Computed values

According to DFT-r2SCAN, phosphorus hopping between interstitial positions in MoSi2 (#139) (kick-out of Si by P, highest saddle for diffusion along [001], P coordinated by 2 Si and 4 Mo, host Si atoms displaced from their lattice sites) has a d_min(P-Si) of 2.10 Å, a d_min(P-Mo) of 2.27 Å, a P offset from the closest perfect-lattice Si position (a vacancy) of 1.32 Å and a site-to-site distance d for the P jump of 2.91 Å.